Within r2SCAN, stannite CdCu2SiTe4 is found to have a volumetric mass density of 5.78 g/cm^3, a formation energy with respect to competing phases of 10 meV atom⁻¹ and a cohesive energy (E_coh) of 3.06 eV per atom. As measured, CdCu2SiTe4 (I-42m) has a density of 5.86 g/cm³ (stannite, 300 K, X-ray).